Computed values

amorphous oxide with a metal composition of In:Ga:Zn = 3:1:1, O atom (bonded to 3 In; 3.93 Å from the defect) at interstitial H (charge -1; as a hydroxyl; nearest metals In at 2.6 Å, Zn at 2.8 Å, In at 2.8 Å, In at 2.9 Å and In at 3.0 Å) / HSE06 on r2SCAN geometries (remark: such values missed their lab check; a learned potential made the glass; it may ionize in a larger cell; metals trap two of the electrons, and in HSE06 such forms are almost never as stable as charge +1; includes a lasting rearrangement of the glass) / ¹⁷O quadrupole coupling C_Q (eQV_zz/h) 5.48 MHz
amorphous oxide with a metal composition of In:Ga:Zn = 2:3:1, O atom (bonded to 1 In, 1 Ga and 1 Zn at 1.84 to 2.09 Å), defect-free, quenched sample 7 / r2SCAN with semicore states (remark: such values missed their lab check; a learned potential made the glass) / ¹⁷O quadrupole coupling C_Q (eQV_zz/h) 4.44 MHz
amorphous Ga-Zn oxide (Ga:Zn = 2:1), O atom (bonded to 2 Ga and 1 Zn; 2.95 Å from the defect) at an O vacancy (charge 0; the missing O was bonded to 2 Ga and 1 Zn; nearest metals Ga at 1.5 Å, Ga at 1.7 Å, Zn at 2.6 Å, Zn at 3.2 Å and Ga at 3.6 Å) / HSE06 on r2SCAN geometries (remark: such values missed their lab check; a learned potential made the glass) / ¹⁷O quadrupole coupling C_Q (eQV_zz/h) 5.91 MHz
amorphous indium zinc oxide with an atomic In:Zn ratio of 2:1, O atom (bonded to 1 In and 3 Zn; 3.44 Å from the defect) at interstitial H (charge -1; as H on metal; nearest metals Zn at 1.9 Å, In at 2.0 Å, Zn at 2.1 Å, Zn at 2.8 Å and In at 3.3 Å) / LAK on r2SCAN geometries (remark: such values missed their lab check; a learned potential made the glass; usually not the lowest form at this charge) / ¹⁷O quadrupole coupling C_Q (eQV_zz/h) 2.52 MHz
amorphous oxide with a metal composition of In:Ga:Zn = 1:4:1, O atom (bonded to 2 Ga and 1 Zn at 1.81 to 2.01 Å), defect-free, quenched sample 3 / r2SCAN with semicore states (remark: such values missed their lab check; a learned potential made the glass) / ¹⁷O quadrupole coupling C_Q (eQV_zz/h) 5.11 MHz
amorphous indium zinc oxide with an atomic In:Zn ratio of 1:5, O atom (bonded to 3 Zn; to 4 Zn without the defect; 1.56 Å from the defect) at interstitial H (charge +1; as a hydroxyl; nearest metals Zn at 2.4 Å, Zn at 2.5 Å, Zn at 2.5 Å, Zn at 2.6 Å and In at 2.7 Å) / LAK on r2SCAN geometries (remark: such values missed their lab check; a learned potential made the glass; the sign means little, as η is near 1) / ¹⁷O quadrupole coupling C_Q (eQV_zz/h) -2.93 MHz
amorphous oxide with a metal composition of In:Ga:Zn = 3:2:1, O atom (bonded to 1 In and 2 Ga; 2.75 Å from the defect) at an O vacancy holding one H (charge +1; as H on metal; the missing O was bonded to 2 In and 2 Ga; nearest metals Ga at 1.8 Å, Ga at 2.1 Å, In at 2.5 Å, In at 2.6 Å and In at 3.6 Å) / LAK on r2SCAN geometries (remark: such values missed their lab check; a learned potential made the glass) / ¹⁷O quadrupole coupling C_Q (eQV_zz/h) 3.68 MHz
amorphous indium zinc oxide with an atomic In:Zn ratio of 5:1, O atom (of a hydroxyl; neighbours In at 2.09 Å (which has 5 O), In at 2.16 Å (6 O); H at 0.978 Å; 0.98 Å from the defect) at an O vacancy holding two H (charge +2; as one H on metal and a hydroxyl; the missing O was bonded to 2 In and 1 Zn; nearest metals Zn at 1.8 Å, In at 2.2 Å, In at 2.5 Å, In at 3.4 Å and In at 3.4 Å) / LAK on r2SCAN geometries (remark: such values missed their lab check; a learned potential made the glass) / ¹⁷O quadrupole coupling C_Q (eQV_zz/h) -5.90 MHz / EFG tensor asymmetry 0.72
amorphous In-Ga oxide (In:Ga = 2:1), O atom (bonded to 1 In and 2 Ga; 2.54 Å from the defect) at interstitial H (charge +1; as a hydroxyl; nearest metals Ga at 2.4 Å, In at 2.6 Å, Ga at 2.8 Å, Ga at 2.9 Å and In at 3.0 Å) / r²SCAN (remark: such values missed their lab check; a learned potential made the glass) / ¹⁷O quadrupole coupling C_Q (eQV_zz/h) 5.66 MHz / EFG tensor asymmetry 0.38
amorphous oxide with a metal composition of In:Ga:Zn = 1:3:2, O atom (bonded to 1 Ga and 2 Zn; to 1 In, 1 Ga and 2 Zn without the defect; 1.90 Å from the defect) at an O vacancy with one H 3.9 Å away (charge -1; as H on metal; the missing O was bonded to 2 Ga and 1 Zn; the metals nearest to the vacant site are Zn at 1.2 Å, Ga at 1.8 Å, Ga at 2.2 Å, Zn at 3.1 Å and Zn at 3.6 Å) / HSE06 on r2SCAN geometries (remark: such values missed their lab check; a learned potential made the glass; metals trap two of the electrons, and in HSE06 such forms are almost never as stable as charge +1; includes a lasting rearrangement of the glass) / ¹⁷O quadrupole coupling C_Q (eQV_zz/h) 4.80 MHz
amorphous oxide with a metal composition of In:Ga:Zn = 1:2:1, O atom (bonded to 2 In and 2 Zn; 3.04 Å from the defect) at an O vacancy with one H 3.5 Å away (charge -1; as H on metal; the missing O was bonded to 1 In and 2 Ga; the metals nearest to the vacant site are In at 1.5 Å, Ga at 1.7 Å, In at 2.6 Å, Ga at 2.9 Å and Ga at 3.2 Å) / HSE06 on r2SCAN geometries (remark: such values missed their lab check; a learned potential made the glass; metals trap two of the electrons, and in HSE06 such forms are almost never as stable as charge +1; the sign means little, as η is near 1) / ¹⁷O quadrupole coupling C_Q (eQV_zz/h) 1.88 MHz
amorphous Ga2O3 (a-Ga2O3), O atom (bonded to 3 Ga; 2.38 Å from the defect) at interstitial H (charge -1; as H on metal; nearest metals Ga at 1.7 Å, Ga at 1.9 Å, Ga at 2.8 Å, Ga at 3.2 Å and Ga at 3.3 Å) / HSE06 on r2SCAN geometries (remark: such values missed their lab check; a learned potential made the glass; usually not the lowest form at this charge) / ¹⁷O quadrupole coupling C_Q (eQV_zz/h) 5.70 MHz